Calculated properties

[DFT (r2SCAN)] amorphous Ga-Zn-O with Ga:Zn = 1:1, Ga atom (neighbours O at 1.83, 1.84, 1.87 and 1.93 Å; nearest metal Zn at 3.07 Å; 4.59 Å from the defect) at an O vacancy (charge +1; the missing O was bonded to 2 Ga and 1 Zn; nearest metals Ga at 1.7 Å, Ga at 2.9 Å, Zn at 3.0 Å, Ga at 3.0 Å and Ga at 3.7 Å) (remark: not checked against measurements; a learned potential made the glass; this method's Ga and In couplings were 30 to 70% too small in two measured radicals; the isotropic part lacks core polarization; this form is never the stable one in HSE06): isotropic component of the ⁶⁹Ga hyperfine coupling tensor = 94.7 MHz, ⁶⁹Ga hyperfine tensor principal component with the smallest absolute value = 92.0 MHz, intermediate-magnitude principal component of the gallium-69 hyperfine interaction = 92.8 MHz, ⁶⁹Ga HFC tensor principal value of greatest magnitude = 99.1 MHz
[HSE06 on r2SCAN geometries] non-crystalline InGaZnO4 formed by cooling at 270 kelvin per picosecond, Ga atom (neighbours O at 1.82, 1.82 and 1.83 Å; nearest metal Zn at 2.75 Å; 2.15 Å from the defect) with the most spin in its sphere at an O vacancy (charge +1; the missing O was bonded to 1 In, 1 Ga and 1 Zn; nearest metals Zn at 1.7 Å, Ga at 2.1 Å, In at 2.5 Å, Ga at 3.2 Å and Ga at 3.5 Å) (remark: not checked against measurements; a learned potential made the glass; this method's Ga and In couplings were 30 to 70% too small in two measured radicals; the isotropic part lacks core polarization; this form is never the stable one in HSE06): isotropic component of the ⁶⁹Ga hyperfine coupling tensor = 1091 MHz, ⁶⁹Ga hyperfine tensor principal component with the smallest absolute value = 1027 MHz, intermediate-magnitude principal component of the gallium-69 hyperfine interaction = 1028 MHz, ⁶⁹Ga HFC tensor principal value of greatest magnitude = 1217 MHz